* [Ni(NH₂O)(H₂O)₅]+ (solvent: water), octahedral, triplet, ligand bound by 1 amine N; ligand, in any protonation state: hydroxylamine: ωB97M-V/SMD//B3LYP-D4 with 12 explicit outer waters total intrinsic atomic orbital (IAO) charge on the outer waters 0.16 e
* MoO₂(C₄H₃O₆)(OH)(H₂O)²⁻ ion in water solution, octahedral, singlet, ligand bound by 1 alcohol O and 1 carboxyl O, protonated at alcohol O; ligand, in any protonation state: L-tartrate: ωB97M-V/SMD//B3LYP-D4 with 12 explicit outer waters total intrinsic atomic orbital (IAO) charge on the outer waters -0.38 e
* [Ba(C₃H₂O₄)(H₂O)₆] in water, dodecahedral, singlet, ligand bound by 2 carboxyl O; ligand, in any protonation state: malonate: ωB97M-V/SMD//B3LYP-D4 with 12 explicit outer waters total intrinsic atomic orbital (IAO) charge on the outer waters -0.12 e
* aqueous [Cu(C3H4N2)(H2O)2]⁺, T-shaped, singlet, ligand bound by 1 ring N, protonated at ring N; ligand, in any protonation state: imidazole: ωB97M-V/SMD//B3LYP-D4 with 12 explicit outer waters (remark: a structure keeps a stray imaginary mode) total intrinsic atomic orbital (IAO) charge on the outer waters 0.22 e
* [Cu(NH₃)₄(H₂O)]2+ in water, square pyramidal, doublet: ωB97M-V/SMD//B3LYP-D4 with 12 explicit outer waters total intrinsic atomic orbital (IAO) charge on the outer waters 0.23 e
* [Ru(C₄H₅NO₄)(H₂O)₃]+ (solvent: water), octahedral, doublet, ligand bound by 1 amine N and 2 carboxyl O; ligand, in any protonation state: L-aspartate: ωB97M-V/SMD//B3LYP-D4 with 12 explicit outer waters total intrinsic atomic orbital (IAO) charge on the outer waters 0.36 e
* aqueous [MoCl(OH)3(H2O)2]⁻, octahedral, quartet: ωB97M-V/SMD//B3LYP-D4 with 12 explicit outer waters total intrinsic atomic orbital (IAO) charge on the outer waters -0.39 e
* WO₂F₄²⁻ ion in water solution, octahedral, S = 0: ωB97M-V/SMD//B3LYP-D4 with 12 explicit outer waters total intrinsic atomic orbital (IAO) charge on the outer waters -0.39 e
* [Co(C₄H₅NO₄)(H₂O)₃] in water, octahedral, quartet, ligand bound by 1 amine N and 2 carboxyl O; ligand, in any protonation state: iminodiacetate: ωB97M-V/SMD//B3LYP-D4 with 12 explicit outer waters total intrinsic atomic orbital (IAO) charge on the outer waters -0.06 e
* aqueous [Ga(HP2O7)(OH)(H2O)3]⁻, octahedral, singlet, ligand bound by 2 phosphoryl O, protonated at phosphoryl O; ligand, in any protonation state: pyrophosphate: ωB97M-V/SMD//B3LYP-D4 with 12 explicit outer waters total intrinsic atomic orbital (IAO) charge on the outer waters -0.07 e
* [CoF₂(H₂O)₄] in water, octahedral coordination, spin quartet: ωB97M-V/SMD//B3LYP-D4 with 12 explicit outer waters total intrinsic atomic orbital (IAO) charge on the outer waters -0.02 e
* aqueous [Ni(C3H4N2)(H2O)5]²⁺, octahedral, triplet, ligand bound by 1 ring N, protonated at ring N; ligand, in any protonation state: pyrazole: ωB97M-V/SMD//B3LYP-D4 with 12 explicit outer waters total intrinsic atomic orbital (IAO) charge on the outer waters 0.52 e
* [Ru(C₃H₂O₄)(H₂O)₄] in water, octahedral, singlet, ligand bound by 2 carboxyl O; ligand, in any protonation state: malonate: ωB97M-V/SMD//B3LYP-D4 with 12 explicit outer waters total intrinsic atomic orbital (IAO) charge on the outer waters 0.08 e
* [RuF₃(OH)(H₂O)₂] in water, oct., spin mult. 3: ωB97M-V/SMD//B3LYP-D4 with 12 explicit outer waters total intrinsic atomic orbital (IAO) charge on the outer waters 0.23 e
* [Al(C₃H₆NO₃)(H₂O)₄]2+ in water, octahedral, singlet, ligand bound by 1 amine N and 1 carboxyl O, protonated at alcohol O; ligand, in any protonation state: L-serinate: ωB97M-V/SMD//B3LYP-D4 with 12 explicit outer waters total intrinsic atomic orbital (IAO) charge on the outer waters 0.67 e
* [Zn(C₂O₄)(H₂O)₄] in water, octahedral, singlet, ligand bound by 2 carboxyl O; ligand, in any protonation state: oxalate: ωB97M-V/SMD//B3LYP-D4 with 12 explicit outer waters total intrinsic atomic orbital (IAO) charge on the outer waters 0.09 e
* [SnF₃(OH)(H₂O)₂] in water, octahedral, S = 0: ωB97M-V/SMD//B3LYP-D4 with 12 explicit outer waters total intrinsic atomic orbital (IAO) charge on the outer waters 0.21 e
* [In(C₆H₅O₂)(H₂O)₅]2+ in water, octahedral, singlet, ligand bound by 1 phenolic O, protonated at phenolic O; ligand, in any protonation state: catecholate: ωB97M-V/SMD//B3LYP-D4 with 12 explicit outer waters total intrinsic atomic orbital (IAO) charge on the outer waters 0.65 e
* [Mn(NH₂OH)(OH)(H₂O)₄]+ (solvent: water), octahedral, sextet, ligand bound by 1 amine N, protonated at O on N; ligand, in any protonation state: hydroxylamine: ωB97M-V/SMD//B3LYP-D4 with 12 explicit outer waters total intrinsic atomic orbital (IAO) charge on the outer waters 0.18 e
* NbOF₂(OH)₃²⁻ ion in water solution, octahedral, S = 0: ωB97M-V/SMD//B3LYP-D4 with 12 explicit outer waters total intrinsic atomic orbital (IAO) charge on the outer waters -0.49 e
* [Ti(C₃H₄O₃)(OH)₂(H₂O)₂] in water, octahedral, singlet, ligand bound by 1 alcohol O and 1 carboxyl O; ligand, in any protonation state: L-lactate: ωB97M-V/SMD//B3LYP-D4 with 12 explicit outer waters total intrinsic atomic orbital (IAO) charge on the outer waters 0.15 e
* aqueous [Cu(C7H5O2)(H2O)5]⁺, octahedral, doublet, ligand bound by 1 carboxyl O; ligand, in any protonation state: benzoate: ωB97M-V/SMD//B3LYP-D4 with 12 explicit outer waters total intrinsic atomic orbital (IAO) charge on the outer waters 0.31 e
* aqueous [Ta(HCO3)(OH)4(H2O)], octahedral, singlet, ligand bound by 1 O, protonated at O; ligand, in any protonation state: carbonate: ωB97M-V/SMD//B3LYP-D4 with 12 explicit outer waters total intrinsic atomic orbital (IAO) charge on the outer waters 0.18 e
* [TeF(OH)₃(H₂O)] in water, square pyramidal, singlet: ωB97M-V/SMD//B3LYP-D4 with 12 explicit outer waters total intrinsic atomic orbital (IAO) charge on the outer waters 0.00 e